Crystal	Case	Method	Remark	⁶⁷Zn quadrupole coupling constant (C_Q) [MHz]
amorphous Ga-Zn mixed oxide with a molar Ga-to-Zn ratio of 1:2	Zn atom (bonded to 4 O at 1.90 to 2.09 Å), undefected host, quenched structure no. 7	r2SCAN with semicore states	such values missed their lab check; a learned potential made the glass	38.8
amorphous Ga-Zn mixed oxide with a molar Ga-to-Zn ratio of 1:5	Zn atom (bonded to 3 O and 1 H; to 4 O without the defect; 1.68 Å from the defect) at an O vacancy holding one H (charge +1; as H on metal; the missing O was bonded to 1 Ga and 2 Zn; nearest metals Zn at 1.7 Å, Zn at 1.9 Å, Ga at 2.4 Å, Zn at 2.8 Å and Zn at 2.8 Å)	HSE06 on r2SCAN geometries	such values missed their lab check; a learned potential made the glass	22.3